| Crystal | Space group | Functional | Remark | Result |
|---|---|---|---|---|
| barium rhodium oxide (Ba6RhO) | P-31m | r2SCAN+rVV10 | metallic, and in good metals electrons carry most of the heat | bulk over shear modulus 2.53; longitudinal sound speed 2.08 km/s; transverse sound speed 1.06 km/s; mean sound speed 1.19 km/s; Debye temperature 99 K; minimum lattice thermal conductivity 0.18 W/(m K) |
| magnesium tantalum fluoride (MgTaF6) | C2/m | r2SCAN | - | quadrupole coupling size (Ta) 1074 MHz; highest NQR line (Ta) 230 MHz |
| intermetallic In12GaBi3 | P4/mmm | r2SCAN | - | width of hyperbolic range 0.00 eV; mean interband ε2 from 800 to 2500 nm 83 |
| Sc4AuC2Sb | P-6m2 | r2SCAN | - | resistivity times mean free path along worst axis 145 ×10⁻¹⁶ Ω m²; spin polarisation of current 1 % |
| lutetium cobalt chloride (Lu4CoCl5) | C2/m | HSE06 | - | calculated band gap 0.00 eV |
| barium iron oxide (Ba3Fe2O6) | I4/mmm | r2SCAN+U | - | gap slope with pressure -6.8 meV/GPa; calculated gap slope with log volume 0.71 eV; calculated least direct gap slope with log volume -1.24 eV; log moment slope with log volume 0.13; hydrostatic bulk modulus 105 GPa |
| NiCuAl | P63/mmc | r2SCAN | - | plasma frequency 6.98 eV; rms Fermi velocity 7.42 ×10⁵ m/s; resistivity times mean free path 7.70 ×10⁻¹⁶ Ω m²; lowest plasma frequency 6.84 eV; highest plasma frequency 7.06 eV; resistivity times mean free path along best axis 7.56 ×10⁻¹⁶ Ω m² |
| intermetallic Ba2Sr | I4/mmm | r2SCAN | - | resistivity times mean free path along worst axis 62.2 ×10⁻¹⁶ Ω m²; spin polarisation of current 17 % |
| Ho5Si3B | P6_3/mcm | r2SCAN | - | nearest neighbours (Ho–B) 2.57 Å; nearest neighbours (Ho–Si) 2.95 Å |
| MnH2S2 | C2/m | r2SCAN+rVV10 | - | field gradient Vzz (Mn) -0.56 ×10²¹ V/m²; field gradient's asymmetry (Mn) 0.91; quadrupole coupling size (Mn) 4.45 MHz; highest NQR line (Mn) 1.19 MHz; field gradient Vzz (H) 3.23 ×10²¹ V/m²; field gradient's asymmetry (H) 0.00 |
| C8H14Cl4CuN4S2 | P-1 | HSE06 | - | sizes of the largest moments within atomic spheres (Cu) 0.67 μB |
| C8H24Cl2N4 | P21/c | r2SCAN+rVV10 | - | hole mass (along b) 2.3 m_e; hole mass (at 13° from [10−1]) 13 m_e; hole mass (at 23° from [101]) 40 m_e |